At the r2SCAN meta-GGA level, an O atom (bonded to 1 In, 1 Ga and 1 Zn; 2.75 Å from the defect) at interstitial H (charge -1; as H on metal; nearest metals Zn at 1.7 Å, In at 1.8 Å, In at 2.8 Å, Ga at 3.3 Å and Zn at 3.5 Å) in InGaZnO₄ quenched into the amorphous state at 3 K ps⁻¹ (remark: not checked against measurements; a learned potential made the glass; usually not the lowest form at this charge; without the cell's charged background, about 0.2 eV higher per unit of positive charge; with the core hole its sign may differ) shows an initial-state oxygen 1s core-electron binding energy minus its mean value in the film without defects of -0.30 eV and an initial-state ΔBE(O 1s) vs. the same atom without the defect of -0.07 eV.